HfZrB4 (Pmmm) / r²SCAN (remark: without LO-TO splitting) / maximum zone-center phonon frequency (no LO-TO splitting) 807 cm-1
Rb2YScS4 (P-3m1) / LDA (VWN) / computed band gap 1.8 eV
SnPbGe4S2Te4 (Cm), (001) plane strained biaxially by +3% / HSE / maximum first-shell Sn–neighbour separation r_max 2.727 angstrom / out-of-plane strain ε_⊥ for the (001) orientation -2.516 %
TaWS4 (P1) / r²SCAN / mean density of states in a window of roughly ±0.4 eV centred on E_F 0.398 states/eV per atom